First-principles data

The reaction BH3(g) + H* → BH2* + H2(g) (exchange with a surface group; the two bonds swap partners) at a surface Si atom on Si(001)-(2×1):H with a single P atom directly beneath the reaction site (2.36 nm² surface cell) was studied in RPBE//r2SCAN+rVV10 (remark: not checked against measurements; a higher saddle may lie on the way; the saddle covers only a later part of the step), where its forward reaction barrier from the adsorbed state equals 0.52 eV and its transition-state energy relative to the separated reactants equals 0.08 eV.

Within r2SCAN+rVV10, the band of the Si-O stretch of OH bonded to Si (mixed with the motion of the slab's own bonds; the lower in wavenumber of 2 such; 2 modes per cell) at the reacting site after the step O-H* + O-HfCl3* → (O)2HfCl2* + HCl (earlier: HfCl4 binds at O-H and loses Cl as HCl) on amorphous SiO$_2$ with a surface OH density of 4.1 nm⁻² (cell area 1.5 nm²) (remark: such values missed their lab check in r2SCAN+rVV10; one small patch, and a learned potential made the glass; the product may have lower forms) is found to have a ν̃_harm of the band's lowest-wavenumber component of 952 1/cm, a harmonic wave number of the uppermost mode in the band of 977 1/cm, a harmonic IR band position for out-of-plane polarization of 977 1/cm and a harmonic vibrational frequency (E ∥ surface) of 960 1/cm.

A Si dangling bond (backed by three Si, a centre of the Pb family) near the interface of Si$_4$O$_5$N$_2$ on (001)-oriented Si (0.9 Å into the Si from interface 1, total charge -1, reaction: Si-H + H in a bond of the channel → bare Si + H2) was studied in HISS + transition-state theory with a kT/h prefactor (remark: one path at one site in one model; the bonds that change differ from those named; the same calculation in HSE06 missed its lab check), where its log10 k$_f$ (k$_f$ in s⁻¹, ZPE-corrected) at 125 °C equals 3.3, its log10 k$_f$ (k$_f$ in s⁻¹, ZPE-corrected) at 400 °C equals 7.5, its log10 of the backward rate constant in s⁻¹, including ZPE correction, at 125 °C equals 9.6 and its log10 of the backward rate constant in s⁻¹, including ZPE correction, at 400 °C equals 11.2.

A Zn atom (bonded to 4 O; 3.15 Å from the defect) at interstitial H (charge -1; as a hydroxyl; nearest metals Ga at 2.4 Å, Zn at 2.5 Å, Zn at 2.6 Å, In at 2.7 Å and In at 2.8 Å) in amorphous InGaZnO$_4$ generated with a cooling rate of 3 K/ps was studied in r2SCAN (remark: not checked against measurements; a learned potential made the glass; metals trap two of the electrons, and in HSE06 such forms are almost never as stable as charge +1; includes a lasting rearrangement of the glass; without the cell's charged background, about 0.2 eV higher per unit of positive charge; with the core hole its sign may differ), where its Zn 1s XPS binding energy shift (initial-state approximation) referenced to the mean of all Zn sites in the defect-free film equals 0.14 eV and its initial-state Zn 1s core-level binding energy shift relative to the same atom in the defect-free structure equals 0.06 eV.

Within r2SCAN + Landauer transport, the Σ3 (11-1)/(-1-15)[1-10] asymmetric tilt grain boundary in bcc Nb (remark: this method missed its lab check; may not be converged) is found to have a RA product of 0.450 fΩ m², a mean reflection coefficient for electrons arriving from the (11-1) grain of 45.6 %, a mean reflection coefficient for electrons arriving from the (-1-15) grain of 46.7 % and a ballistic Landauer conductance per unit area of 1.024 ×10¹⁵ S/m².

Within rev-vdW-DF2//r2SCAN+rVV10, the etch step (*N)SiF3 + NH3(g) → *NH + SiF3(NH2)(g) (NH3 breaking the last Si-N back bond; once the site has reacted with 2 HF) on β-Si3N4(0001) with 6.0 NH2 and 6.0 NH per nm² (1.50 nm² cell) (remark: r2SCAN+rVV10 missed its lab check on barriers; a higher saddle may lie on the way; the by-product is still bonded; the saddle covers only a later part of the step; the saddle covers only part of the step) is found to have an E$_{TS}$ − E$_{products}$(ads) of 0.65 eV.

Within ωB97M-V/C-PCM//B3LYP-D4, neutral In–N bond hydrolysis in In(OH)F(H$_2$O)–NHIn(OH)$_2$(H$_2$O) (InN cluster model) in water (pure-water hydrolysis, 3 explicit water molecules added) (remark: this method missed its lab check; the change with temperature is unreliable; the metal has fewer neighbors than in many solids, so may react far more easily than its film; the metal may hold too few waters; ωB97M-V's barriers on metals are below measured ones; forms with a further bridge, which can be much lower, were left out) is found to have a log10 of the Eyring rate constant per bond (s⁻¹) in pure water at 80 °C of 2.3 and a log10 of the Eyring rate constant per bond (s⁻¹) in pure water at 160 °C of 4.2.

the surface reaction TiCl$_4$* + AlH$_3$* → AlH$_3$Cl* + TiCl$_3$* on the Al-terminated γ-TiAl(110) surface was studied in rev-vdW-DF2, where its Ti-Cl bond length in the transition state (breaking bond) equals 3.15 Å, its chlorine-aluminum distance in the activated complex (bond being formed) equals 2.42 Å, its modulus of the imaginary harmonic frequency of the transition structure on a rigid slab equals 21 1/cm, its net Bader charge of the adsorbate at the transition state equals -2.68 e and its zero-point energy contribution to the forward activation barrier equals 0.02 eV.

Within ωB97M(2)//PBE0-D3(BJ), the gas-phase reaction SiMe3(NHSiMe3) + NH3 → SiMe3(NH2) + SiMe3(NH2) (remark: not checked against measurements) is found to have a ΔrH(298 K) of 16.5 kJ/mol.

Within LAK on r2SCAN geometries, an In atom (bonded to 5 O; 3.48 Å from the defect) at an O vacancy (charge 0; the missing O was bonded to 1 In, 2 Ga and 1 Zn; nearest metals Ga at 1.6 Å, In at 1.6 Å, Zn at 1.9 Å, Ga at 3.2 Å and Ga at 3.2 Å) in amorphous In-Ga-Zn oxide (In:Ga:Zn = 1:2:1) (remark: such values missed their lab check, which had only other elements; a learned potential made the glass; includes a lasting rearrangement of the glass; the sign means little, as η is near 1) is found to have a C_Q (e²qQ/h) of ¹¹⁵In of 243 MHz.

P$_{\mathrm{Zr}}$ in HfZrO$_4$ in No. 65 was studied in DD-RSH-CAM (remark: this method missed its lab check), where its (+/-) transition level above the valence band equals 4.45 eV and its (+/-) transition level below the conduction band equals 2.00 eV.

Within binary-encounter-Bethe (BEB) theory on Hartree-Fock orbitals with an ωB97M-V threshold, gaseous MoMe2 (name: dimethylmolybdenum) (remark: not checked against measurements; Hartree-Fock's electronic state may differ from DFT's) is found to have a peak value of the total electron ionisation cross-section Q$_{ion}$ of 12.1 Å² and an electron energy at the peak of the ionisation cross section of 68 eV.